According to r²SCAN, AuCu₃Ti₄ (P4mm, #99) has a reflectance dip wavelength of 430 nm and a R_min at the reflectivity dip of 46 %. At the r²SCAN level, AuC₂PZr₄ (P6̄m2, #187) shows a reflectance dip wavelength of 630 nm and a R_min at the reflectivity dip of 29 %.